* SiC in P3m1, #156, +3% biaxial strain in the (10-10) plane, other dimensions held: PBE+D3(BJ) hole mass (harmonic mean over directions) 0.573 m_e [measured: unstrained SiC (4H, P63mc): hole mass = 1 m_e (density-of-states)]